Computed values

clean GaAs(110), Zr atom (bonded to 4 N, and to As of the surface) of intact adsorbed Zr(NMe2)4, surface coverage 0.74 nm⁻² / r2SCAN ΔSCF on r2SCAN+rVV10 geometries (remark: not checked against measurements; less sure for a transition metal in a compound) / initial-state part of the Zr 3d5/2 shift (relative to Zr bonded to 4 N in gaseous Zr(NMe2)4): 2.34 eV